First-principles data

With r2SCAN on r2SCAN+rVV10 geometries, we obtain for a surface Mo atom (bonded to O and 10 Mo, and to C of the adsorbate; 1.1 Å below the adsorbate-free surface's top heavy atom; one of 2 alike) beside reacted AlMe2(OiPr) (split into C4H10AlO (on Mo and O) and CH3 (on Mo)) on Mo(110) surface with a 1/2 ML (2×1) oxygen overlayer in threefold sites (adsorption density 0.89 nm⁻²) (remark: other products may be lower) a Bader charge of Mo (ground state) of 0.39 e and a Bader charge of Mo (with the core hole, counting its charge) of -0.04 e.